{"compound": "rhombohedral LiGeNO", "space_group": "R3m", "method": "r2SCAN meta-GGA", "electron effective mass m* [mₑ]": 0.29}
{"compound": "Cs6Te2SeS", "space_group": "P3", "method": "optB86b-vdW", "remark": "doubtful", "electron effective mass m* [mₑ]": 0.65}
{"compound": "monoclinic Y4N2S2Se", "space_group": "C2/m", "method": "DFT (PBEsol)", "electron effective mass m* [mₑ]": 1.01}
{"compound": "tetragonal Ga6AlN7", "space_group": "I-4m2", "method": "DFT-LDA", "electron effective mass m* [mₑ]": 0.19}